With BEEF-vdW, we obtain for BiGaS₂ (space group C2/c) an average DOS within approximately ±0.4 eV of the Fermi level of 0.109 states/eV per atom.